{"compound": "monoclinic NaHoP4O12", "space_group": "P21/c", "method": "a search for hops corrected in HSE06 (with a learned potential, which alone relaxed some or all structures)", "energy barrier for interstitial hydrogen migration in three dimensions with the HSE06 hybrid functional [eV]": 0.89}
{"compound": "monoclinic Sr5Ga6O14", "space_group": "P21/c", "method": "a search for hops corrected in HSE06 (with a learned potential, which alone relaxed some or all structures)", "energy barrier for interstitial hydrogen migration in three dimensions with the HSE06 hybrid functional [eV]": 1.17}
{"compound": "tetragonal Sr3AcMnFeTi2O12", "space_group": "I41/amd", "system": "ion: H, by: interstitial, directions: 3", "method": "a search for hops corrected in HSE06 (with a learned potential, which alone relaxed some or all structures)", "energy barrier for interstitial hydrogen migration in three dimensions with the HSE06 hybrid functional [eV]": 0.34}
{"compound": "BaIn2O4", "space_group": "Fd-3m", "system": "ion: H, by: interstitial, directions: 3", "method": "HSE06 (on a learned potential's structures, which DFT didn't relax again where its forces were small, with any size correction from that potential's own relaxations, and in HSE06's lattice)", "energy barrier for interstitial hydrogen migration in three dimensions with the HSE06 hybrid functional [eV]": 0.52}
{"compound": "α-sodium molybdate", "system": "ion: H, by: interstitial, directions: 3", "method": "a search for hops corrected in HSE06 (with a learned potential, which alone relaxed some or all structures)", "energy barrier for interstitial hydrogen migration in three dimensions with the HSE06 hybrid functional [eV]": 0.20}
{"compound": "cubic Li3VO4 (lithium orthovanadate)", "space_group": "I-43m", "method": "a search for hops corrected in HSE06 (with a learned potential, which alone relaxed some or all structures)", "remark": "here with no correction for the supercell's size", "energy barrier for interstitial hydrogen migration in three dimensions with the HSE06 hybrid functional [eV]": 0.79}
{"compound": "pyrochlore Sc2Si2O7", "space_group": "Fd-3m", "method": "a search for hops corrected in HSE06 (with a learned potential, which alone relaxed some or all structures)", "energy barrier for interstitial hydrogen migration in three dimensions with the HSE06 hybrid functional [eV]": 0.59}
{"compound": "cubic SrGeO3 (strontium germanate)", "space_group": "Pm-3m", "system": "ion: H, by: interstitial, directions: 3", "method": "a search for hops corrected in HSE06 (with a learned potential, which alone relaxed some or all structures)", "energy barrier for interstitial hydrogen migration in three dimensions with the HSE06 hybrid functional [eV]": 0.30}
{"compound": "bixbyite gallium oxide", "system": "ion: H, by: interstitial, directions: 3", "method": "a search for hops corrected in HSE06 (with a learned potential, which alone relaxed some or all structures)", "energy barrier for interstitial hydrogen migration in three dimensions with the HSE06 hybrid functional [eV]": 0.55}
{"compound": "tetragonal DyVO4 (dysprosium vanadate)", "space_group": "I41/a", "system": "ion: H, by: interstitial, directions: 3", "method": "a search for hops corrected in HSE06 (with a learned potential, which alone relaxed some or all structures)", "energy barrier for interstitial hydrogen migration in three dimensions with the HSE06 hybrid functional [eV]": 0.60}
{"compound": "cubic SrMnO3 (strontium manganite)", "space_group": "Pm-3m", "system": "ion: H, by: interstitial, directions: 3", "method": "a search for hops corrected in HSE06 (with a learned potential, which alone relaxed some or all structures)", "energy barrier for interstitial hydrogen migration in three dimensions with the HSE06 hybrid functional [eV]": 0.25}
{"compound": "rhombohedral La2FeAlO6", "space_group": "R-3", "system": "ion: H, by: interstitial, directions: 3", "method": "a search for hops corrected in HSE06 (with a learned potential, which alone relaxed some or all structures)", "energy barrier for interstitial hydrogen migration in three dimensions with the HSE06 hybrid functional [eV]": 0.49}
{"compound": "cubic Fe2GeO4 (iron orthogermanate)", "space_group": "Fd-3m", "system": "ion: H, by: interstitial, directions: 3", "method": "HSE06 (on a learned potential's structures, which DFT didn't relax again where its forces were small, with any size correction from that potential's own relaxations, and in HSE06's lattice)", "energy barrier for interstitial hydrogen migration in three dimensions with the HSE06 hybrid functional [eV]": 0.16}
{"compound": "cubic KTaO3 (potassium tantalate)", "space_group": "Pm-3m", "system": "ion: H, by: interstitial, directions: 3", "method": "HSE06 (on a learned potential's structures, which DFT didn't relax again where its forces were small, with any size correction from that potential's own relaxations, and in HSE06's lattice)", "energy barrier for interstitial hydrogen migration in three dimensions with the HSE06 hybrid functional [eV]": 0.55}
{"compound": "anatase-type tin dioxide", "space_group": "I41/amd", "system": "ion: H, by: interstitial, directions: 3", "method": "HSE06 (on a learned potential's structures, which DFT didn't relax again where its forces were small, with any size correction from that potential's own relaxations, and in HSE06's lattice)", "energy barrier for interstitial hydrogen migration in three dimensions with the HSE06 hybrid functional [eV]": 1.37}
{"compound": "cubic SrTiO3", "space_group": "Pm-3m", "system": "ion: H, by: interstitial, directions: 3", "method": "a search for hops corrected in HSE06 (with a learned potential, which alone relaxed some or all structures)", "energy barrier for interstitial hydrogen migration in three dimensions with the HSE06 hybrid functional [eV]": 0.30}
{"compound": "cubic K2MoO4 (potassium molybdate)", "space_group": "Fd-3m", "system": "ion: H, by: interstitial, directions: 3", "method": "a search for hops corrected in HSE06 (with a learned potential, which alone relaxed some or all structures)", "energy barrier for interstitial hydrogen migration in three dimensions with the HSE06 hybrid functional [eV]": 0.22}
{"compound": "scheelite-type calcium molybdate", "space_group": "I41/a", "system": "ion: H, by: interstitial, directions: 3", "method": "a search for hops corrected in HSE06 (with a learned potential, which alone relaxed some or all structures)", "energy barrier for interstitial hydrogen migration in three dimensions with the HSE06 hybrid functional [eV]": 0.55}
{"compound": "tetragonal ZnMnO2", "space_group": "I41/amd", "system": "ion: H, by: interstitial, directions: 3", "method": "HSE06 (on a learned potential's structures, which DFT didn't relax again where its forces were small, with any size correction from that potential's own relaxations, and in HSE06's lattice)", "energy barrier for interstitial hydrogen migration in three dimensions with the HSE06 hybrid functional [eV]": 0.50}
{"compound": "tetragonal MoSiO5", "space_group": "P4/n", "system": "ion: H, by: interstitial, directions: 3", "method": "a search for hops corrected in HSE06 (with a learned potential, which alone relaxed some or all structures)", "energy barrier for interstitial hydrogen migration in three dimensions with the HSE06 hybrid functional [eV]": 0.56}
{"compound": "α-MoO3", "space_group": "Pnma", "system": "ion: H, by: interstitial, directions: 3", "method": "a search for hops corrected in HSE06 (with a learned potential, which alone relaxed some or all structures)", "energy barrier for interstitial hydrogen migration in three dimensions with the HSE06 hybrid functional [eV]": 0.42}
{"compound": "thortveitite-type indium germanate", "space_group": "C2/m", "system": "ion: H, by: interstitial, directions: 3", "method": "a search for hops corrected in HSE06 (with a learned potential, which alone relaxed some or all structures)", "energy barrier for interstitial hydrogen migration in three dimensions with the HSE06 hybrid functional [eV]": 0.62}
{"compound": "trigonal ordered Ge0.5Si0.5O2", "space_group": "P3121", "system": "ion: H, by: interstitial, directions: 3", "method": "HSE06 (on a learned potential's structures, which DFT didn't relax again where its forces were small, with any size correction from that potential's own relaxations, and in HSE06's lattice)", "energy barrier for interstitial hydrogen migration in three dimensions with the HSE06 hybrid functional [eV]": 0.46}